formula & case & functional & remark & result \\
\hline
third transition state in the aqueous cleavage of the Si-O bond of Si(NHSiH3)2(OH)-OSiH3 (a cluster model of silicon oxynitride) by HF & 3 further explicit waters, etchant at 1 mol/L, associative path; at this point: Si-O breaks & B3LYP-D4/C-PCM & - & length of the Si–O bond to the leaving group 2.368 angstrom; imaginary frequency (absolute value) 141 cm⁻¹ \\
aqueous-phase reaction of HF with SiH$_2$(OH)-SiH(SiH$_3$)$_2$ (Si cluster model) that breaks the Si-Si bond & explicit solvation by 3 further H2O, 1 mol dm⁻³ etchant, by an associative mechanism & r²SCAN-D4/SMD//B3LYP-D4 & this method missed its lab check & ΔG‡(25 °C, largest rise from reactants or any earlier minimum) 67.9 kJ mol⁻¹; decadic logarithm of the Eyring–Polanyi rate per bond in s⁻¹ at 25 °C with etchant at 1 mol dm⁻³ 0.9 \\